{"formula": "HfO2", "sg": "Fm-3m", "case": "on the lattice of NpO2", "experiment": "unstrained HfO2 (phase not stated): Poisson's ratio 0.25 (bulk value)", "xc": "r2SCAN meta-GGA", "Poisson's ratio (Hill)": 0.282}
{"formula": "Co1 Ni2 Zn1", "sg": "P4/mmm, No. 123", "xc": "DFT (PBEsol)", "Poisson's ratio (Hill)": 0.342}
{"formula": "Mg1 Ni2", "sg": "Fd3̄m, No. 227", "xc": "DFT (PBEsol)", "Poisson's ratio (Hill)": 0.280, "isotropic aggregate V_P [km/s]": 6.207, "v_t (polycrystal) [km/s]": 3.432, "θ_D from elastic constants [K]": 488.2}
{"formula": "Ba1 La1 Pt4", "sg": "F4̄3m, No. 216", "xc": "r2SCAN meta-GGA", "Poisson's ratio (Hill)": 0.350, "isotropic aggregate V_P [km/s]": 3.711, "v_t (polycrystal) [km/s]": 1.780, "θ_D from elastic constants [K]": 217.7}
{"formula": "Ba1 Bi1 Na1 O6 Ti1", "sg": "F4̄3m, No. 216", "xc": "DFT (PBEsol)", "Poisson's ratio (Hill)": 0.271, "isotropic aggregate V_P [km/s]": 6.290, "v_t (polycrystal) [km/s]": 3.524, "θ_D from elastic constants [K]": 493.8}
{"formula": "yttrium dodecaboride", "sg": "Fm3̄m, No. 225", "experiment": "Debye temperature 1064 K", "xc": "DFT (PBEsol)", "Poisson's ratio (Hill)": 0.148, "isotropic aggregate V_P [km/s]": 11.95, "v_t (polycrystal) [km/s]": 7.680, "θ_D from elastic constants [K]": 1257}
{"formula": "Ag7 Ir1", "sg": "Fm3̄m, No. 225", "xc": "DFT (PBEsol)", "Poisson's ratio (Hill)": 0.375, "isotropic aggregate V_P [km/s]": 4.001, "v_t (polycrystal) [km/s]": 1.791, "θ_D from elastic constants [K]": 237.8}
{"formula": "WCrPt2", "sg": "Cmmm", "xc": "DFT (PBEsol)", "remark": "not the ground state", "Poisson's ratio (Hill)": 0.263, "isotropic aggregate V_P [km/s]": 5.156, "v_t (polycrystal) [km/s]": 2.922, "θ_D from elastic constants [K]": 398.4}